Computed values

RPBE//r²SCAN+rVV10 predicts that the etch step (*O)2SiF2 + HF(g) + NH3(g) → (*O)SiF3 + *OH + NH3(g) (HF breaking the Si-O back bond, with NH3 as the proton's relay; once the site has reacted with 2 HF) on bare siloxane-reconstructed α-quartz SiO₂(0001) (in-plane cell area of 1.44 nm²) (remark: r2SCAN+rVV10 missed its lab check on barriers; a barrierless path may exist; a higher saddle may lie on the way; the saddle covers only a later part of the step) has a kinetic barrier from the starting point of the reaction pathway of 0.14 eV and a barrier height relative to the separated reactants of -0.32 eV. RPBE//r²SCAN+rVV10 gives the etch step (*C)3Si(OH) + H2O(g) → (*C)2Si(OH)2 + *CH (H2O breaking the Si-C back bond) on hydrogen-terminated 4H-SiC(0001) with one Si-H bond per top-layer Si atom (in-plane cell area of 0.98 nm²) (remark: r2SCAN+rVV10 missed its lab check on barriers; on the hexagonally stacked one of this polytype's two terraces) an Ea (from the adsorbed state) of 3.50 eV, a barrier height relative to the separated reactants of 3.36 eV and a reverse barrier of 1.33 eV. r²SCAN+rVV10 predicts that the reaction H2 → H* + H* (dissociative adsorption) on pristine AlN(101̄0) surface (surface supercell of 0.93 nm²) (remark: this method missed its lab check on barriers) has an Ea from the adsorbed state of 0.02 eV, a transition state energy with respect to the isolated reactants of -0.26 eV and a reverse barrier of 1.11 eV. r²SCAN+rVV10 predicts that the reaction Te (adatom) + P (top layer) → Te (top layer) + P (adatom) (an adatom's exchange into the top layer) on clean InP (110) facet (surface supercell of 1.47 nm²) (remark: not checked against measurements) has a reaction barrier of 1.04 eV and a reverse barrier of 0.75 eV. HSE06-D3(BJ)//r²SCAN+rVV10 gives the reaction O-H* + Sn(OMe)4 → O-Sn(OMe)3* + MeOH (first ligand exchange) on amorphous InGaZnO₄ with a surface OH density of 6.9 nm⁻² (simulation cell of area 1.16 nm²) (remark: r2SCAN+rVV10 missed its lab check on barriers; one patch of a glass that a learned potential made) an activation energy Ea measured from the adsorbed state of 0.56 eV, an ETS relative to the separated reactants of -2.32 eV, an E(TS) − E(adsorbed products) of 0.31 eV and an overall kinetic barrier (largest E_later − E_earlier over all pairs of states, counting desorption) of 1.07 eV. HSE06-D3(BJ)//r²SCAN+rVV10 with a ωB97M-V cluster correction gives the reaction N-SiCl3* + NH2 → N-SiCl2(NH2)* + Cl (ligand's substitution by a radical; following N-H* + SiCl4 → N-SiCl3* + HCl; the grafted Si is bonded to one NH of the surface) on (0001) surface of β-Si₃N₄ covered by 6.0 NH₂ and 6.0 NH per nm² (surface supercell of 1.50 nm²) (remark: not checked against measurements; its electronic state is in doubt) a reaction barrier referenced to the starting point of the path of 0.35 eV and a transition state energy with respect to the isolated reactants of 0.07 eV. HSE06-D3(BJ)//r²SCAN+rVV10 with a ωB97M-V cluster correction gives the etch step (*Ge)GeH2(OH) + H2O(g) → *GeH + GeH2(OH)2(g) (H2O breaking the last Ge-Ge back bond) on H-covered Ge(111) with one adatom bound to each topmost Ge (in-plane cell area of 1.25 nm²) (remark: r2SCAN+rVV10 missed its lab check on barriers) an Ea (from the adsorbed state) of 1.66 eV, a barrier height relative to the separated reactants of 1.37 eV and an E(TS) − E(adsorbed products) of 1.27 eV. HSE06-D3(BJ)//r²SCAN+rVV10 gives the etch step *ZnF + HF(g) → *ZnF-F + H (on 1 O), where F is shared with Zn and Zn (HF splitting its H-F bond) on wurtzite ZnO(101̄0), fluorinated, F coverage 11.9 nm⁻² (Zn site with starting neighbours O 1.88 Å, O 1.93 Å, O 1.99 Å, F 2.05 Å, cell area 1.34 nm²) (remark: not checked against measurements; a higher saddle may lie on the way; the saddle covers only a later part of the step; the surface is metastable, as it has a lower form) a kinetic barrier from the starting point of the reaction pathway of 0.11 eV, a barrier height relative to the separated reactants of -0.69 eV and an overall Ea (max. rise from any state to a later state) of 0.11 eV.